We ran r2SCAN on helium hopping between interstitial positions in titanium disilicide (TiSi₂) (No. 63) (remark: not checked against measurements; reaching this path from the most stable site may cost more) and found that its migration barrier for diffusion in three dimensions (without zero-point energy) is 1.67 eV and its migration barrier for diffusion in three dimensions (with zero-point energy) is 1.61 eV.